* LiCuGa2S4 (I-42m): r2SCAN ΔEf -1.0 eV atom⁻¹
* TeS2 (R-3m), -2% biaxial strain in the (0001) plane: LDA computed band gap Eg 0.4 eV